First-principles data

Formula	System	Theory	Remark	Ground-state Bader charge of Al [e]	Bader charge of Al with the core hole (hole charge included) [e]
bare, unpassivated (0001) surface of the α polymorph of Al2O3	surface Al atom (bonded to 3 O, and to Cl of the adsorbate; 0.5 Å above the adsorbate-free surface's top heavy atom; one of 2 alike) beside reacted SiCl2 (split into Si (on O) and 2 × Cl (on Al)), at a coverage of 0.73/nm²	r2SCAN on r2SCAN+rVV10 geometries	other products may be lower	2.46	2.88